We ran r2SCAN on the (110) surface of Sr4CaO5 [I4/m] (11.3 Å film) and found that its CBM depth below vacuum is 0.83 eV.
We ran PBEsol on a (001)-oriented surface of orthorhombic SrAg2GeS4 [I222] (11.4 Å film) and found that its CBM depth below vacuum is 3.96 eV.
When a (110)-oriented surface of orthorhombic MgCu2SiS2Se2 [Fmm2] (13.8 Å film) is calculated with BEEF-vdW, the CBM depth below vacuum is 4.58 eV.
When a (010)-oriented surface of monoclinic MgCd2Te3 [Cc] (20.6 Å film) is calculated with HSE06, the CBM depth below vacuum is 3.62 eV.
We ran rSCAN on a (010)-oriented surface of monoclinic SnGeBi2Se5 [Cm] (8.7 Å film) and found that its CBM depth below vacuum is 4.40 eV.
When a (010)-oriented surface of orthorhombic ZnSnO3 [Pnc2] (3.9 Å film) is calculated with r2SCAN, the CBM depth below vacuum is 5.20 eV.
When the (11-20) surface of SrSnTeO6 [P312] (8.0 Å film) is calculated with PBEsol, the CBM depth below vacuum is 5.22 eV.
We ran LDA on a (010)-oriented surface of monoclinic CaSn2Se3 [C2/m] (19.0 Å film) and found that its CBM depth below vacuum is 4.78 eV.
We ran WC on a (100)-oriented surface of tetragonal ordered CuIn0.5Al0.5Te2 [I-42m] (6.1 Å film) and found that its CBM depth below vacuum is 3.56 eV.
When a free-standing 2D crystal of rhombohedral HfSn2S3Se3 [R3] (2 layers) is calculated with r2SCAN+D3(BJ) (remark: doubtful), the CBM depth below vacuum is 5.59 eV.
We ran PBEsol on the (100) surface of In4AlP3Sb2 [I-4m2] (8.6 Å film) and found that its CBM depth below vacuum is 3.99 eV.
When a (001)-oriented surface of orthorhombic Sr2Pb [Pnma] (15.1 Å film) is calculated with HISS+SOC, the CBM depth below vacuum is 2.55 eV.